Calculated properties

SrRh3B2 (P6/mmm) was studied in DFT-r2SCAN, where its net magnetic moment μ equals 0.00 μB/atom.

Within r2SCAN+U, MoZn3O6 (#146) is found to have a net magnetic moment μ of 0.00 μB/atom.

W2SiAs (#187) was studied in DFT-r2SCAN, where its net magnetic moment μ equals 0.00 μB/atom.

Within DFT-r2SCAN, VReB2 (Amm2) is found to have a net magnetic moment μ of 0.00 μB/atom.